First-principles data

| Formula | System | Functional | Remark | Result |
|---|---|---|---|---|
| the reaction HCOOH* → HCO* + OH* on Ir(111) precovered with 1.9 (MeCp) per nm² | 1.61 nm² cell | rev-vdW-DF2 | this method missed its lab check on clean surfaces' barriers; any barrier to entering the layer is left out | transition-state energy relative to the gas-phase reactant -0.30 eV |
| reaction Rh(EtCp)(cod)* → Rh(cyclo[C(CHCH3)CHCHCHCH])(cod)* + H* on Rh(211) | cod: 1,5-cyclooctadiene | r2SCAN+rVV10//rev-vdW-DF2 | the same calculation in rev-vdW-DF2 missed its lab check; the slab's lower magnetic state isn't used | transition-state energy relative to the gas-phase reactant -3.43 eV |
| the reaction Ru(C6H6)(tmm)* → Ru(cyclo[CCHCHCHCHCH])(tmm)* + H* on Ru(0001) precovered with 10.1 H per nm² | 1.59 nm² cell, tmm: trimethylenemethane | r2SCAN+rVV10//rev-vdW-DF2 | the same calculation in rev-vdW-DF2 missed its lab check on clean surfaces' barriers; the barrier may be too high, as the path starts above the reactants' lowest state; the search may have missed a lower arrangement of the layer; any barrier to entering the layer is left out | transition-state energy relative to the gas-phase reactant -1.07 eV |
| the reaction Mo((CH3)3CN)2(N(CH3)2)2* → Mo((CH3)3CN)2(N(CH3)2)* + N(CH3)2* on Mo(321) precovered with 1.8 (CH3)3CN per nm² | 1.67 nm² cell | RPBE//rev-vdW-DF2 | - | transition-state energy relative to the gas-phase reactant 2.16 eV; transition-state energy relative to that on the clean surface, both referenced to the gas phase 2.34 eV |
| SiH2Cl2* → SiH2Cl* + Cl* on Si-terminated C54-TiSi2(111) with 5.9 I/nm² preadsorbed | surface cell area 1.36 nm² | r2SCAN+rVV10//rev-vdW-DF2 | the same calculation in rev-vdW-DF2 missed its lab check on clean surfaces' barriers; the layer has a lower arrangement that the search missed; the surface itself rearranges; counts from the reactant's rearranged layer; the saddle is mainly another motion than the bond's breaking | transition-state energy relative to the gas-phase reactant 0.94 eV |
| reaction Al(N(CH3)2)3* → Al(N(CH3)2)2* + N(CH3)2* on Al-terminated RuAl(100) precovered with 3.1 N(CH3)2 per nm² | surface cell area 1.61 nm² | rev-vdW-DF2 | this method missed its lab check on clean surfaces' barriers; the layer rearranges into a higher form than its reference, and a lower one may exist; the search may have missed a lower arrangement of the layer; any barrier to entering the layer is left out | transition-state energy relative to the gas-phase reactant -1.47 eV |
| Co(CH2CHCH2)(CO)3(a) → Co(CO)3(a) + CH2CHCH2(a), CoSi2(110), Co/Si termination | - | RPBE//rev-vdW-DF2 | the path may rise further; only an estimate, as no saddle converged; further bonds break past the saddle | transition-state energy relative to the gas-phase reactant 0.31 eV |